Simulation summary

monoclinic Mo2NaO5(100) slab [C2/m]
functional: PET-MAD, on structures that it relaxed and DFT didn't
remark: on (100), next to Mo, Na and O
MLIP energy of adjacent coadsorbed H2 fragments (MLIP-relaxed structures): 0.54 eV

HgZn36Mn2PtTe40 [Pm], (010) surface
functional: PET-MAD, on structures that it relaxed and DFT didn't
remark: on the HgZn2PtTe4 side of (010), next to Pt
MLIP energy of adjacent coadsorbed H2 fragments (MLIP-relaxed structures): -0.06 eV

NiCuSb2 [P-3m1], (10-10) surface
functional: PET-MAD, on structures that it relaxed and DFT didn't
remark: on (10−10), next to Cu, Ni and Sb
MLIP energy of adjacent coadsorbed H2 fragments (MLIP-relaxed structures): 0.43 eV